formula; space group; theory; result
CrBa2N3; #2; r²SCAN + SOC; Eg (r2SCAN+SOC) 0.76 eV
ZnTiF6·6H2O; #148; r²SCAN+rVV10; "C11 22.1 GPa; C12 7.6 GPa; C13 -5.0 GPa; C33 34.2 GPa; C44 9.1 GPa; C14 -3.0 GPa"
Zr2AlC; R-3m; r²SCAN; "NN Zr–C separation 2.30 angstrom; NN Zr–Al separation 3.04 angstrom"
HfRuPdGa; I-4m2; r²SCAN; "ε2^inter(3 eV) 18; ε2^inter(5 eV) 14"